Simulation summary

Hf2NZr (space group Cmmm, #65) / GGA-PBEsol / density of states within about 0.2 eV of the Fermi level 0.445 states/eV per atom / mean Fermi velocity 3.926 10⁵ m/s / shear modulus (Hill average) 72.38 GPa / Young's modulus (Hill average) 186.2 GPa / Poisson's ratio (Hill average) 0.286 / longitudinal speed of sound in a polycrystal 4.651 km/s
CuLaPdZn (space group R3m, #160), -3.6% biaxial strain in the (11-20) plane / r2SCAN meta-GGA / density of states within about 0.2 eV of the Fermi level 0.529 states/eV per atom / mean Fermi velocity 5.230 10⁵ m/s / mean in-plane stress, positive in tension -5.103 GPa